| crystal | space group | system | theory | remark | substitution energy E_sub [eV] |
|---|---|---|---|---|---|
| K₄MgCdSn₂ | P6̄m2, #187 | Sr substituting for K (SrK) (next to 4 K, 3 Mg and 4 Sn), 1 in 16 | DFT (r2SCAN) | doubtful | -0.45 |
| In2GaAs2Sb | P1 | Sn substituting for Ga (next to 3 As and 1 Sb), 1 in 6 | vdW-DF2 | - | 0.51 |
| D022 VPt3 | I4/mmm | In substituting for V, 1 in 9 | DFT (r2SCAN) | - | 0.89 |
| WMo₄N₅ | P6̄m2, #187 | P substituting for N (PN) (site 3 of 3), 1 in 20 | DFT-PBEsol | - | 1.35 |